[r2SCAN+rVV10 shifted to the HSE06 gap] C16H15ClN2O2S (P-1): refractive index at 589 nm (at 53° from c) = 1.70, refractive index at 589 nm (at 36° from b) = 1.97, refractive index at 589 nm (at 37° from a) = 2.02
[r2SCAN+rVV10 shifted to the HSE06 gap] CuBr2 (C2/m, No. 12): refractive index at 589 nm (at 29° from a) = 2.00, refractive index at 589 nm (at 58° from c) = 3.69, refractive index at 589 nm (along b) = 4.70
[r2SCAN shifted to the HSE06 gap] AlRuO4 (P21/c, No. 14): refractive index at 589 nm (nearly perpendicular to the bc plane) = 3.37, refractive index at 589 nm (along b) = 4.66, refractive index at 589 nm (at 7° from c) = 4.78
[r2SCAN shifted to the HSE06 gap] RuSi4P4 (P1, No. 1): refractive index at 589 nm (at 24° from c) = 3.92, refractive index at 589 nm (nearly perpendicular to the ac plane) = 3.98, refractive index at 589 nm (at 44° from a) = 4.06
[r2SCAN+rVV10 shifted to the HSE06 gap] Bi6AtO12 (R-3, No. 148): refractive index at 589 nm (across c) = 2.36, refractive index at 589 nm (along c) = 2.41
[r2SCAN+rVV10 shifted to the HSE06 gap] SrSnS2 (Pmc21): refractive index at 589 nm (along a) = 3.97, refractive index at 589 nm (along b) = 3.14, refractive index at 589 nm (along c) = 3.10
[r2SCAN shifted to the HSE06 gap] K2CuMnS4 (Fddd, No. 70): refractive index at 589 nm (along a) = 1.85, refractive index at 589 nm (along b) = 2.18, refractive index at 589 nm (along c) = 2.21
[r2SCAN shifted to the HSE06 gap with spin–orbit coupling] Bi2OSF2 (Pmc21, No. 26): refractive index at 589 nm (along a) = 2.82, refractive index at 589 nm (along b) = 2.58, refractive index at 589 nm (along c) = 2.70
[r2SCAN+rVV10 shifted to the HSE06 gap] LiTlCdTe2 (C2/m, No. 12): refractive index at 589 nm (at 8° from a) = 3.13, refractive index at 589 nm (along b) = 3.49, refractive index at 589 nm (nearly perpendicular to the ab plane) = 3.65
[r2SCAN+U+rVV10 shifted to the HSE06 gap] MnSbO4 (Cmmm, No. 65): refractive index at 589 nm (along a) = 2.09, refractive index at 589 nm (along b) = 1.97, refractive index at 589 nm (along c) = 2.24
[r2SCAN+U shifted to the HSE06 gap] ZnCoO(PO4) (P-1, No. 2): refractive index at 589 nm (at 37° from a) = 1.93, refractive index at 589 nm (at 50° from b) = 2.05, refractive index at 589 nm (along c) = 2.60
[r2SCAN+U+rVV10 shifted to the HSE06 gap] Tl2MnSnCl6 (R-3, No. 148): refractive index at 589 nm (across c) = 2.16, refractive index at 589 nm (along c) = 2.10
[r2SCAN shifted to the HSE06 gap] Li3CuO3 (P42/mnm, No. 136): refractive index at 589 nm (across c) = 2.49, refractive index at 589 nm (along c) = 1.73
[r2SCAN+rVV10 shifted to the HSE06 gap] Rb2VSe3 (C2/m, No. 12): refractive index at 589 nm (along b) = 2.08, refractive index at 589 nm (at 14° from a) = 2.32, refractive index at 589 nm (at 48° from c) = 2.47
[r2SCAN+rVV10 shifted to the HSE06 gap] C11H19NO4 (P1, No. 1): refractive index at 589 nm (at 49° from a) = 1.53, refractive index at 589 nm (at 16° from c) = 1.61, refractive index at 589 nm (at 41° from b) = 1.63
[r2SCAN shifted to the HSE06 gap] Zn2AlCr3Se8 (R-3m, No. 166): refractive index at 589 nm (across c) = 3.41, refractive index at 589 nm (along c) = 3.43
[r2SCAN+rVV10 shifted to the HSE06 gap] NpH3CPO5 (P-1, No. 2): refractive index at 589 nm (at 12° from c) = 1.64, refractive index at 589 nm (at 14° from b) = 1.66, refractive index at 589 nm (nearly perpendicular to the bc plane) = 1.75
[r2SCAN shifted to the HSE06 gap] LiBiSe2 (R-3m): refractive index at 589 nm (across c) = 4.22, refractive index at 589 nm (along c) = 3.89
[r2SCAN shifted to the HSE06 gap] Sr2CaUN4 (P2/m, No. 10): refractive index at 589 nm (at 52° from a) = 2.59, refractive index at 589 nm (at 34° from c) = 2.74, refractive index at 589 nm (along b) = 2.80
[r2SCAN+rVV10 shifted to the HSE06 gap] InS (R3m, No. 160): refractive index at 589 nm (across c) = 2.71, refractive index at 589 nm (along c) = 2.93
[r2SCAN+rVV10 shifted to the HSE06 gap] LiH2PO2 (C2/m, No. 12): refractive index at 589 nm (along b) = 1.49, refractive index at 589 nm (nearly perpendicular to the ab plane) = 1.52, refractive index at 589 nm (at 5° from a) = 1.55
[r2SCAN shifted to the HSE06 gap] CaNp(PO4)2 (C2, No. 5): refractive index at 589 nm (at 4° from a) = 1.76, refractive index at 589 nm (nearly perpendicular to the ac plane) = 1.80, refractive index at 589 nm (along c) = 1.82
[r2SCAN+rVV10 shifted to the HSE06 gap] AgPuCl4 (C2/m): refractive index at 589 nm (at 10° from a) = 1.79, refractive index at 589 nm (at 21° from c) = 1.88, refractive index at 589 nm (along b) = 1.88
[r2SCAN+rVV10 shifted to the HSE06 gap] LiUO2(AsO4)·4H2O (P4/n, No. 85): refractive index at 589 nm (across c) = 1.60, refractive index at 589 nm (along c) = 1.69
[r2SCAN+rVV10 shifted to the HSE06 gap] C14H10BrN3O3 (P1, No. 1): refractive index at 589 nm (at 48° from c) = 1.53, refractive index at 589 nm (at 36° from a) = 2.03, refractive index at 589 nm (at 41° from b) = 2.35
[r2SCAN+rVV10 shifted to the HSE06 gap] PuP2O6F2 (C2/m): refractive index at 589 nm (nearly perpendicular to the ab plane) = 1.60, refractive index at 589 nm (along b) = 1.73, refractive index at 589 nm (at 9° from a) = 1.74
[r2SCAN+rVV10 shifted to the HSE06 gap] BiF4 (I4/mmm, No. 139): refractive index at 589 nm (across c) = 2.03, refractive index at 589 nm (along c) = 1.74
[r2SCAN shifted to the HSE06 gap] Rb2Pu2O5 (P4/mmm, No. 123): refractive index at 589 nm (across c) = 2.29, refractive index at 589 nm (along c) = 1.95
[r2SCAN shifted to the HSE06 gap] KP2TeO8 (P-3, No. 147): refractive index at 589 nm (across c) = 1.84, refractive index at 589 nm (along c) = 2.04
[r2SCAN+rVV10 shifted to the HSE06 gap] CsAtBr4 (C2/c, No. 15): refractive index at 589 nm (at 13° from c) = 2.15, refractive index at 589 nm (along b) = 2.29, refractive index at 589 nm (at 19° from a) = 2.62
[r2SCAN shifted to the HSE06 gap with spin–orbit coupling] TlP2IO8 (C2/m, No. 12): refractive index at 589 nm (at 31° from a) = 2.01, refractive index at 589 nm (along b) = 2.13, refractive index at 589 nm (at 26° from c) = 2.17
[r2SCAN+U+rVV10 shifted to the HSE06 gap] Fe2ZrI8 (C2/m, No. 12): refractive index at 589 nm (along b) = 2.29, refractive index at 589 nm (at 16° from a) = 2.52, refractive index at 589 nm (at 60° from c) = 2.57